Simulation summary

BN(C(CH3)(NCH3))(CH3) adsorbed on Ru(10-15)
functional: rev-vdW-DF2
net Bader charge on the adsorbate: -0.08 e
work function change on adsorption (one adsorbate per 1.35 nm²): -1.02 eV
highest harmonic wavenumber of the adsorbate: 3061 cm-1